Crystal	System	Functional	Remark	Electron affinity [eV]
antimony trisulfide	isolated sheet, +2% biaxial strain in its plane	PBE	-	4.88
cadmium fluoride	isolated sheet, +3.2% uniaxial strain along a shortest lattice vector	RPBE	-	4.59
In4Se3S	isolated sheet, +1.6% biaxial strain in its plane	PBE	doubtful	4.71
WMoS4	sheet	HSE06	-	4.11
W2SSe3	isolated sheet, +1.6% uniaxial strain in its plane, at right angles to a shortest lattice vector, other dimensions held	PBEsol	doubtful	3.84
PbSnO2	sheet	r2SCAN+rVV10	doubtful	2.41
VSSe	isolated sheet, -1% biaxial strain in its plane	r2SCAN	doubtful	5.65
In3GaSe4	isolated sheet, +4.8% uniaxial strain in its plane, at right angles to a shortest lattice vector, other dimensions held	HSE06@PBE	-	4.62
lead selenide	isolated sheet	HSE06+D3(BJ)	doubtful	4.36
BiSbI6	isolated sheet, +2% uniaxial strain along a shortest lattice vector, other dimensions held	HSE06	-	4.00
Sn2SSe	isolated sheet, +2.4% uniaxial strain along a shortest lattice vector	PBE	doubtful	3.55
InBr	sheet	revPBE	-	2.51
MoSeTe	sheet	PBEsol	doubtful	4.14
BiSbSe3	isolated sheet, -1.2% biaxial strain in its plane	LDA	doubtful	5.02
TiSnS4	sheet, on the lattice of ZrSnS4	PBEsol	-	6.36
Sn3SO6	isolated sheet	PBEsol	-	3.54